Simulation summary

[MS2] tetragonal CsHf₂P₂ (I4/mmm, No. 139) (remark: doubtful: it includes the strain energy of another functional's geometry): formation energy from the elements = -0.73 eV atom⁻¹